Simulation summary

* orthorhombic SiSeS (space group I2₁2₁2₁): WC energy of mixing ΔE_mix (reference states: SiS₂ and SiSe₂, both in space group I4̄2d) 6.034 meV atom⁻¹